Task: estimate the r2SCAN+rVV10 result for Rb3Pa3HfSe8 [R-3m].
Answer: net spin moment 0.00 μ_B/atom

Q: What does r²SCAN give for YPt2O6 [#162]?
A: The N_4d(E_F) of Y in states/(eV·Y atom) is 0.054, the N_5d(E_F) of Pt in states/(eV·Pt atom) is 0.95 and the N_2p(E_F) of O in states/(eV·O atom) is 0.51.